When NaCu₂VS₄ [P4̄2m, #111] (-1.2% uniaxial strain along [110]) is calculated with DFT (r2SCAN), the energy relative to the unstrained cell is 0.602 meV/atom and the uniaxial stress, positive in tension is -0.588 GPa. When Th4N2Bi2SO [C222] (+1% biaxial strain in the (100) plane) is calculated with DFT (PBEsol), the energy relative to the unstrained cell is 2.195 meV/atom and the mean in-plane stress, positive in tension is 1.626 GPa. When LuZnPO [R3̄m, #166] (-2.4% uniaxial strain along [0001]) is calculated with DFT (PBEsol), the energy relative to the unstrained cell is 5.180 meV/atom and the uniaxial stress, positive in tension is -4.372 GPa. We ran MACE-MPA-0 (machine-learned potential) on MgCd₄O₅ [I4/m, #87] (-1% uniaxial strain along [100]) and found that its energy relative to the unstrained cell is 0.491 meV/atom and its uniaxial stress, positive in tension is -1.240 GPa. We ran optB88-vdW on LaScAl₂O₆ [P3̄m1, #164] (+0.5% uniaxial strain along [11-20]) and found that its energy relative to the unstrained cell is 0.111 meV/atom and its uniaxial stress, positive in tension is 0.585 GPa. When SbAlCl6 [C2/m] (+1% biaxial strain in the (010) plane) is calculated with rev-vdW-DF2, the energy relative to the unstrained cell is 0.013 meV/atom and the mean in-plane stress, positive in tension is 0.099 GPa. When tetragonal barium molybdate(VI) (+3% biaxial strain in the (001) plane) is calculated with DFT (PBEsol), the energy relative to the unstrained cell is 8.603 meV/atom and the mean in-plane stress, positive in tension is 2.761 GPa. When barium aluminum niobate [Fm3̄m, #225] (+2% biaxial strain in the (111) plane, other dimensions held) is calculated with DFT (PBEsol), the energy relative to the unstrained cell is 12.09 meV/atom and the mean in-plane stress, positive in tension is 7.834 GPa. We ran MACE-MPA-0+D3(BJ) (machine-learned potential) on hydrogen bromide phase III (+2.4% biaxial strain in the (001) plane) (remark: doubtful: it relaxed to a cell whose proportions differ from the given one's by over 8%) and found that its energy relative to the unstrained cell is 0.519 meV/atom and its mean in-plane stress, positive in tension is 0.149 GPa. When Zr₃NiO [Cmcm, #63] (+1% uniaxial strain along [100], other dimensions held) is calculated with PET-MAD-S 1.6 (machine-learned potential), the energy relative to the unstrained cell is 1.176 meV/atom and the uniaxial stress, positive in tension is 2.356 GPa. When SnGe11 [C222] (-1.5% biaxial strain in the (010) plane, other dimensions held) is calculated with PET-OMat-S (machine-learned potential), the energy relative to the unstrained cell is 4.504 meV/atom and the mean in-plane stress, positive in tension is -1.988 GPa. When delafossite CuAlO2 [R-3m] (-2% uniaxial strain along [0001]) is calculated with DFT (r2SCAN), the energy relative to the unstrained cell is 7.467 meV/atom and the uniaxial stress, positive in tension is -11.76 GPa. When alpha-trilithium nitride (+2% biaxial strain in the (0001) plane) is calculated with PET-OMAD-S (machine-learned potential), the energy relative to the unstrained cell is 3.858 meV/atom and the mean in-plane stress, positive in tension is 2.817 GPa. We ran DFT (r2SCAN) on Mg₂Sc₂Pt₃ [R3̄m, #166] (+3% biaxial strain in the (0001) plane, other dimensions held) (remark: doubtful) and found that its energy relative to the unstrained cell is 25.54 meV/atom. We ran N12 on Cd₃ZnS₃Te [P3m1, #156] (+2% uniaxial strain along [11-20]) and found that its energy relative to the unstrained cell is 1.122 meV/atom and its uniaxial stress, positive in tension is 0.895 GPa. We ran PET-OMat-S+D3(BJ) (machine-learned potential) on Hg₃S₂Se [P6₃mc, #186] (+1% biaxial strain in the (0001) plane) and found that its energy relative to the unstrained cell is 1.372 meV/atom and its mean in-plane stress, positive in tension is 0.822 GPa.